crystal	method	remark	W–V pair migration energy along [1-10] (Mo sites) [eV]	W–V pair migration energy along [11-3] (Mo sites) [eV]	W interstitial/interstitialcy migration energy, [1-10] direction [eV]	W interstitial/interstitialcy migration energy, [11-3] direction [eV]
W diffusion along the Σ11 (332)[1-10] symmetric tilt grain boundary in bcc Mo	GGA-PBEsol	the same calculation in r2SCAN missed its lab check	1.56	1.12	1.09	0.86